Computed values

We ran r²SCAN + spin-orbit coupling on Ba2S3 (I41md) and found that its intrinsic carrier concentration ni at T = 900 K is 6.8e+15 per cm³.
When W3MoSe6S2 (P3m1) is calculated with r²SCAN + spin-orbit coupling (remark: The undoped crystal's own electrons and holes change the coefficient by 10 μV/K or more up to 10¹⁸ per cm³ at 600 K and up to 10¹⁹ at 900 K, and the second set's often at heavier doping and lower temperature too. Those values, of which some even have their sign reversed, hang on the gap, and on giving electrons and holes the same relaxation time. r2SCAN usually makes a gap too narrow. HSE06 gives these bands a gap of 0.78 eV), the intrinsic carrier concentration ni at T = 300 K is 4.6e+14 per cm³, the intrinsic carrier concentration ni at T = 600 K is 2.8e+17 per cm³ and the intrinsic carrier concentration ni at T = 900 K is 3e+18 per cm³.
When ZrSiSe (No. 129) is calculated with r²SCAN + spin-orbit coupling (remark: The undoped crystal's own electrons and holes change the coefficient by 10 μV/K or more up to 10²⁰ per cm³ at 300 K, up to 10²⁰ at 600 K and up to 10²¹ at 900 K, and the second set's often at heavier doping and lower temperature too. Those values hang on the overlap, and on giving electrons and holes the same relaxation time. r2SCAN can close a real gap. HSE06 gives these bands no gap), the intrinsic carrier concentration ni at T = 300 K is 1.1e+20 per cm³, the intrinsic carrier concentration ni at T = 600 K is 1.9e+20 per cm³ and the intrinsic carrier concentration ni at T = 900 K is 3.2e+20 per cm³.
When ZnSnAs2 (No. 115) is calculated with HSE06 + spin-orbit coupling, the intrinsic carrier concentration ni at T = 300 K is 2.5e+14 per cm³, the intrinsic carrier concentration ni at T = 600 K is 8.8e+16 per cm³ and the intrinsic carrier concentration ni at T = 900 K is 1e+18 per cm³.